DFT results

Q: What does HSEsol give for Pt5In (P-62m)?
A: The density of states within about 0.2 eV of the Fermi level is 0.771 states/eV per atom.

Q: What does PBEsol give for NaTlTe2 (R-3m)?
A: The density of states within about 0.2 eV of the Fermi level is 0.481 states/eV per atom and the mean Fermi velocity is 3.793 10⁵ m/s.

Task: estimate the PBEsol result for TiAu4Ag (C2/m) (remark: doubtful: the cells may differ in a second way, such as a distortion that only some of them made, so their differences needn't come from the stated change).
Answer: density of states within about 0.2 eV of the Fermi level 0.596 states/eV per atom, Drude plasma energy (mean over directions) 4.079 eV and resistivity times mean free path, ρλ (mean over directions) 14.76 10⁻¹⁶ Ω m²

Q: What does OFR2 give for Ni2AuAl (P4/mmm) (remark: doubtful: the average over energy may be far from the value at the Fermi level itself, and can even change the other way)?
A: The density of states within about 0.2 eV of the Fermi level is 0.412 states/eV per atom and the mean Fermi velocity is 2.384 10⁵ m/s.